{"compound": "Ti2PtCuAl4", "space_group": "Amm2", "method": "r2SCAN", "mean atomic volume [Å³/atom]": 15.5}